Computed values

formula & space group & functional & result \\
\hline
Tl$_3$USn$_2$Se$_6$ & C2/m, no. 12 & r2SCAN+rVV10 & magnetic moment per atom 0.00 μB/atom \\
C13H17FO3S & P21 & r2SCAN+rVV10 shifted to the HSE06 gap & direct optical absorption onset E$_{onset}$ at 1 μm⁻¹ 5.20 eV; calculated onset energy in excess of the band gap E$_g$ 0.12 eV; direct optical absorption onset E$_{onset}$ at 10 μm⁻¹ 5.22 eV; direct absorption coefficient at 589 nm 0.00 per μm; ideal solar cell efficiency for a 0.5 μm thick absorber with direct absorption only 0.0 % \\